Computed values

| Compound | Case | Functional | Remark | Thermochemical threshold at 0 K [eV] |
|---|---|---|---|---|
| the gas-phase dissociative electron attachment e⁻ + RuF2Cl → RuFCl⁻ + F | - | ωB97M-V//ωB97X-D3(BJ) | not checked against measurements | 0.99 |
| the gas-phase dissociative ionization e⁻ + Ga(SH)3 → Ga(SH)2 + SH⁺ + 2 e⁻ | - | CCSD(T)//ωB97X-D3(BJ) | not checked against measurements | 13.84 |
| gas-phase ion-pair formation e⁻ + tBuNHNH2 → CH3C(CH2)(CH3)NHNH2⁺ (rearranged) + H⁻ + e⁻ | parent molecule: tert-butylhydrazine | CCSD(T)//ωB97X-D3(BJ) | not checked against measurements | 8.38 |
| gas-phase dissociative ionization e⁻ + Sn(OH)(Me-amd) → Sn(OH) + Me-amd⁺ (rearranged) + 2 e⁻ | Me-amd: N,N'-dimethylacetamidinato | PBE0-D3(BJ)//ωB97X-D3(BJ) | not checked against measurements | 11.60 |
| the gas-phase ion-pair formation e⁻ + Ga(OiPr)2 → Ga(OiPr)⁺ + OiPr⁻ + e⁻ | - | r2SCAN-D4//ωB97X-D3(BJ) | not checked against measurements | 8.63 |
| the gas-phase dissociative ionization e⁻ + ZrOF → ZrF⁺ + O + 2 e⁻ | - | CCSD(T)//ωB97X-D3(BJ) | not checked against measurements | 14.55 |
| gas-phase ion-pair formation e⁻ + SbMe2(iPr) → SbMe2⁻ + iPr⁺ + e⁻ | - | ωB97M-V//ωB97X-D3(BJ) | not checked against measurements | 8.63 |
| gas-phase dissociative electron attachment e⁻ + AlF3(NCMe) → AlF3⁻ + MeCN | NCMe: acetonitrile | PBE0-D3(BJ)//ωB97X-D3(BJ) | not checked against measurements | 0.31 |
| I-atom loss on electron ionization of gaseous NbI5 (products: NbI4⁺ + I + 2 e⁻) | - | r2SCAN-D4//ωB97X-D3(BJ) | not checked against measurements | 8.45 |
| ion-pair production in the gas phase (e + MoOF → MoO⁺ + F⁻ + e) | - | PBE0-D3(BJ)//ωB97X-D3(BJ) | not checked against measurements; a ground state's spin is unsure | 10.26 |
| gas-phase dissociative electron attachment e⁻ + NbO(OMe) → NbO + OCH3⁻ | - | B2GP-PLYP-D3(BJ)//ωB97X-D3(BJ) | not checked against measurements | 2.76 |
| AlCl2⁻ + SH channel of dissociative attachment to AlCl2(SH) in the gas phase | - | PBE0-D3(BJ)//ωB97X-D3(BJ) | not checked against measurements | 1.65 |
| F-atom loss on electron ionization of gaseous MoSF4 (products: MoSF3⁺ + F + 2 e⁻) | - | r2SCAN-D4//ωB97X-D3(BJ) | not checked against measurements | 13.11 |
| WH2F2⁻ + F dissociation channel of electron attachment to an isolated WH2F3 molecule | - | CCSD(T)//ωB97X-D3(BJ) | not checked against measurements; a ground state's spin is unsure | 3.75 |
| gas-phase ion-pair formation e⁻ + MoOCl(NEt2) → MoCl(NEt2)⁺ (rearranged) + O⁻ + e⁻ | - | ωB97M-V//ωB97X-D3(BJ) | not checked against measurements; a ground state's spin is unsure | 11.58 |
| gas-phase DEA channel P(NH2)2 + e⁻ → P(NH2) + NH2⁻ | - | r2SCAN-D4//ωB97X-D3(BJ) | not checked against measurements; a ground state's spin is unsure | 2.63 |